First-principles data

Calculations on a (11-20)-oriented NiAs-type TiAs surface (7.2-Å-thick slab) with PBEsol yield a density of states within about 0.4 eV of the Fermi level of 0.758 states/eV per atom.